DFT results

## gas-phase dissociative electron attachment e⁻ + Hf(NEt2)3 → Hf(NEt2)2 + NEt2⁻
ωB97M-V//ωB97X-D3(BJ) results
remark: not checked against measurements
minimum energy thermochemically required for the reaction at 0 K: 3.17 eV

## gas-phase dissociative ionization e⁻ + Mo(C4H6)(CO)3 → Mo(CO)3 + 1,3-C4H6⁺ + 2 e⁻, ligand: butadiene
ωB97M-V//ωB97X-D3(BJ) results
remark: not checked against measurements
minimum energy thermochemically required for the reaction at 0 K: 11.09 eV

## the gas-phase dissociative ionization e⁻ + Ni(CO)3(PF3) → Ni(CO)3⁺ + PF3 + 2 e⁻
PBE0-D3(BJ)//ωB97X-D3(BJ) results
remark: not checked against measurements; the double hybrid and the other functionals disagree
minimum energy thermochemically required for the reaction at 0 K: 9.00 eV

## gas-phase dissociative electron attachment e⁻ + HfEtCl3 → HfEtCl2 + Cl⁻
CCSD(T)//ωB97X-D3(BJ) results
remark: not checked against measurements
minimum energy thermochemically required for the reaction at 0 K: 1.91 eV

## dissociative attachment process e + IrCl4 → Cl + IrCl3⁻ in the gas phase
PBE0-D3(BJ)//ωB97X-D3(BJ) results
remark: not checked against measurements; a ground state's spin is unsure
minimum energy thermochemically required for the reaction at 0 K: -0.92 eV

## gas-phase dissociative electron attachment e⁻ + AlMe2(SiH3) → AlMe(SiH3) + CH3⁻
PBE0-D3(BJ)//ωB97X-D3(BJ) results
remark: not checked against measurements
minimum energy thermochemically required for the reaction at 0 K: 3.37 eV

## the gas-phase dissociative ionization e⁻ + Sb(OH)3 → Sb(OH)2⁺ + OH + 2 e⁻
B2GP-PLYP-D3(BJ)//ωB97X-D3(BJ) results
remark: not checked against measurements
minimum energy thermochemically required for the reaction at 0 K: 11.18 eV

## dissociative attachment process e + H3PO4 → H + HOPO2OH⁻ in the gas phase, parent molecule: phosphoric acid
B2GP-PLYP-D3(BJ)//ωB97X-D3(BJ) results
remark: not checked against measurements
minimum energy thermochemically required for the reaction at 0 K: 0.56 eV

## dissociative attachment process e + SeO2F2 → O + SeOF2⁻ in the gas phase
CCSD(T)//ωB97X-D3(BJ) results
remark: not checked against measurements
minimum energy thermochemically required for the reaction at 0 K: 0.39 eV

## the gas-phase dissociative electron attachment e⁻ + PS → P⁻ + S
ωB97M-V//ωB97X-D3(BJ) results
remark: not checked against measurements
minimum energy thermochemically required for the reaction at 0 K: 3.83 eV

## the gas-phase ion-pair formation e⁻ + PH2(OEt) → PH(OEt)⁺ + H⁻ + e⁻
ωB97M-V//ωB97X-D3(BJ) results
remark: not checked against measurements
minimum energy thermochemically required for the reaction at 0 K: 10.15 eV

## gas-phase dissociative attachment (e + Ru(C2H4)(CO)3 → C2H4 + Ru(CO)3⁻)
PBE0-D3(BJ)//ωB97X-D3(BJ) results
remark: not checked against measurements
minimum energy thermochemically required for the reaction at 0 K: -0.25 eV